tellurobismuthite (bismuth telluride), K at an interstitial site
functional: DD-RSH-CAM
distance from the K atom to its nearest neighbour, Te (charge +1): 3.15 Å